Computed values

Y5Zn2Se2 [Cmce, No. 64] by r2SCAN -> (ρλ)_max (worst transport axis) 42.6 ×10⁻¹⁶ Ω m², transport spin polarization P_t 28 %